Simulation summary

trigonal Ga₆Zr₁₀N (space group P3̄1m, #162) / DFT-r2SCAN / unit-cell parameter a 8.087 Å / lattice parameter c 5.703 Å
monoclinic Sn₂Cd₄Se₃S₅ (space group Pm, #6) / PET-MAD-S 1.6 (machine-learned potential) / bulk modulus B_0 29 GPa
Sr5Al6 (space group P-6m2), neutral Sr vacancy (14-fold site), 33-atom cell, Al-rich / DFT-PBEsol / defect formation enthalpy ΔH_f 1.26 eV
ZrVRh6 (space group P4/mmm) / r²SCAN+SOC / D(E) averaged from about 0.4 eV below to about 0.4 eV above E_F 0.731 states/eV per atom
trigonal SnCuCa (space group P31m, #157), neutral Sn vacancy, 27-atom simulation cell / rev-vdW-DF2 / D(E) averaged from about 0.4 eV below to about 0.4 eV above E_F 0.524 states/eV per atom
tetragonal Mo₄W₂Ta (space group I4mm, #107), (110)-oriented surface, thickness t = 6.7 Å / DFT-r2SCAN / mean nearest-neighbour (NN) spacing 2.662 Å / slab thickness between the outermost nuclei 4.532 Å / minimum interatomic distance 2.629 Å
orthorhombic FeNbP (space group Pnma, #62) / mBEEF / heat of formation -0.80 eV per atom
cubic PdPt₆Mg (space group Fm3̄m, #225), neutral Pd-on-Mg antisite, 32-atom simulation cell / DFT-r2SCAN / average nearest-neighbor outward relaxation at the defect site 0.011 Å / largest displacement magnitude among host-lattice atoms 0.011 Å
rhombohedral InYSe₃ (space group R3̄, #148), neutral Se vacancy, 30-atom simulation cell / B1WC / calculated largest energy gap near the Fermi level 1.860 eV / calculated energy gap between occupied and unoccupied states 1.860 eV
tetragonal Cu₂Pt₉Co (space group P4/mmm, #123) / DFT-PBEsol / D(E) averaged from about 0.4 eV below to about 0.4 eV above E_F 1.019 states/eV per atom / spin polarization ratio near the Fermi energy -20.05 % / maximum spin magnetic moment on a single atom 1.981 Bohr magnetons
double perovskite strontium aluminum tantalate, Fe incorporated on the Ta sublattice, 1 in every 4 substituted / DFT-r2SCAN / net spin magnetization integrated over the cell 3 Bohr magnetons / maximum spin magnetic moment on a single atom 2.474 Bohr magnetons
orthorhombic RhBa₃ (space group Cmcm, #63), (110)-oriented surface, thickness t = 12.2 Å / SOGGA / work function Φ 2.30 eV
orthorhombic W₅Nb₂Ta₂ (space group Immm, #71) / DFT-HSE06 / heat of formation -0.06 eV per atom
α-lithium oxide, Hg incorporated on the Li sublattice, 1 in every 32 substituted / DFT-r2SCAN / net spin magnetization integrated over the cell 1 Bohr magnetons / maximum spin magnetic moment on a single atom 0.147 Bohr magnetons
Bi8O8Te3S (space group P4/mmm) / DFT-r2SCAN / mean atomic volume 19.8 A^3/atom
Mo₃Ti₄, slab cut parallel to the (101̄1) plane, ~11 Å slab cut parallel to {433} of the cubic parent structure, with Nb occupying the outermost Ti sites / DFT-HSE06 / calculated energy band gap 0.00 eV
indium monoselenide, slab cut parallel to the (001) plane, thickness ≈ 9 Å / DFT-r2SCAN (remark: doubtful) / work function Φ 4.25 eV
tetragonal Mo₃Ta (space group P4/nmm, #129), (101)-oriented surface, thickness t = 9.2 Å / r²SCAN+SOC (remark: doubtful: it includes the strain energy of another functional's geometry) / surface energy 3.57 J/m2
Co₅Te₆, slab cut parallel to the (101̄1) plane, thickness ≈ 11 Å / DFT-HSE06 / D(E) averaged from about 0.2 eV below to about 0.2 eV above E_F 0.377 states/eV per atom
monoclinic CuLiK₄AsSb (space group Cm, #8) / PET-OMat-S (machine-learned potential) / modulus of rigidity (Hill average) 9.50 GPa / aggregate Young's modulus Y (VRH) 24.02 GPa / maximum phonon frequency at Γ (simulation cell) 444.6 cm-1 / mixing enthalpy with respect to Amm2 K₄Cu₂AsSb and Amm2 K₄Li₂AsSb -6.313 meV/atom / VRH Poisson's ratio 0.264 / longitudinal sound velocity v_l (polycrystalline) 3.288 km/s
monoclinic Ti₆O (space group C2/m, #12), B incorporated on the O sublattice, 1 in every 4 substituted / OFR2 / D(E) averaged from about 0.4 eV below to about 0.4 eV above E_F 0.895 states/eV per atom
monoclinic NbTiO₄ (space group Cm, #8), N incorporated on the O sublattice (site 7 of 9), 8.33% N doping / DFT-r2SCAN (remark: doubtful: the result may have an error that comes from the set-up or the analysis) / D(E) averaged from about 0.4 eV below to about 0.4 eV above E_F 0.487 states/eV per atom
tetragonal MgCa₃O₄ (space group P4/mmm, #123), neutral Ca vacancy (site 2 of 2), 32-atom simulation cell / PBEsol+SOC (remark: doubtful: the moment doesn't fit the electron count, so bands are partly filled on this k-mesh) / net spin magnetization integrated over the cell 1.805 Bohr magnetons / maximum spin magnetic moment on a single atom 0.425 Bohr magnetons / maximum absolute local orbital moment 0.006 Bohr magnetons
triclinic SnCd₃Zn₃Ge₅As₁₂ (space group P1, #1) / MACE-MPA-0 (machine-learned potential) / modulus of rigidity (Hill average) 21.16 GPa / aggregate Young's modulus Y (VRH) 56.44 GPa / maximum phonon frequency at Γ (simulation cell) 245.7 cm-1 / mixing enthalpy with respect to P1 ZnCdGe₂As₄ and P1 ZnCdSn₂As₄ 2.236 meV/atom / VRH Poisson's ratio 0.334 / longitudinal sound velocity v_l (polycrystalline) 4.032 km/s